Cl diffusion along the Σ5 (210)[001] symmetric tilt grain boundary in fcc Rh was studied in r²SCAN (remark: this method missed its lab check), where its E$_m$(Cl_Rh–V_Rh) along [001] equals 1.30 eV, its E$_m$(Cl_Rh–V_Rh) along [1$\bar{2}$0] equals 1.77 eV, its E$_m$(Cl_i) along [001], interstitial or interstitialcy equals 0.38 eV and its E$_m$(Cl_i) along [1$\bar{2}$0], interstitial or interstitialcy equals 1.12 eV.